Computed values

cleavage of the Al–N bond by aqueous OH⁻ in the AlF2(H2O)-NHAl(OH)2(H2O) cluster model of AlN, 3 further explicit waters, etchant at 1 mol/L, hydrolysis by B3LYP-D4/C-PCM (remark: this method missed its lab check; the metal has fewer neighbors than in many solids, so may react far more easily than its film; the metal may hold too few waters; ωB97M-V's barriers on metals are below measured ones; forms with a further bridge, which can be much lower, were left out) -> Gibbs free energy increase at 25 °C between the two points that define the ωB97M-V barrier 37.1 kJ mol⁻¹
α-cristobalite SiO2(101) surface with 4.9 single silanol groups per nm², gain peak (mostly the antisymmetric deformation of CH3 bonded to C) in the infrared difference spectrum (after less before, reacting groups only, field normal to the surface, 20 cm-1 line width) of the step O-H* + SiMe3(NEt2) → O-SiMe2(NEt2)* + CH4, 1.6 nm² cell by r2SCAN+rVV10 (remark: not checked against measurements; the product may have lower forms) -> per-cell gain in infrared absorption intensity, given as that of one equally tall line 5.4 km/mol
hydroxylated m-HfO2(-111) surface, 2.3 terminal OH groups and 2.3 bridging OH groups per nm², ordered monolayer of the silanetriol C12H28O3Si (O-H* + R-Si(OH)3 → O-Si(OH)2R* + H2O, R = dodecyl), 4.58 molecules per nm², 2 per cell by rev-vdW-DF2 (remark: this kind of calculation missed its lab check; the silanes aren't cross-linked) -> monolayer thickness d between the uppermost atoms of the uncoated substrate and of the molecules, neglecting H 13.5 angstrom
step HCl* → Cl* + H* on the Si-terminated NiSi2(111) surface with a Cl precoverage of 9.5 nm⁻², 1.15 nm² cell by rev-vdW-DF2 (remark: the surface itself rearranges; the layer rearranges into a higher form than its reference, and a lower one may exist) -> stretched Cl-H bond length in the TS geometry (bond breaking) 1.48 angstrom, modulus of the imaginary harmonic frequency of the transition structure on a rigid slab 719 cm^-1, Q_ads^TS (Bader, net) -0.15 e, zero-point energy correction to the forward activation energy -0.08 eV